| crystal | symmetry | system | theory | lowest zone-center optical phonon frequency (negative if imaginary) [cm⁻¹] |
|---|---|---|---|---|
| perovskite SnBaO3 | - | [110] axis strained uniaxially by -1.5% | PBEsol | 122.6 |
| trigonal AuRhRb4C4 | P-3m1, #164 | - | MACE-MPA-0 (machine-learned potential) | 40.90 |
| wurtzite GaAs | - | uniaxial strain ∥ [11-20]: -2.25%, transverse dimensions constant | revPBE | 53.35 |
| monoclinic CuCdF3 | P2/m, #10 | - | PBE | 54.78 |
| InAgCs2Cl6 double perovskite | - | [111] axis strained uniaxially by +1% | PBEsol | 33.57 |
| LaNiZn2 | Cmmm | - | MACE-MPA-0 (machine-learned potential) | 53.67 |
| 2H-GaP | - | - | PET-OMat-S (machine-learned potential) | 69.79 |
| RuCoB2 | P21/m | - | MACE-MPA-0 (machine-learned potential) | 103.6 |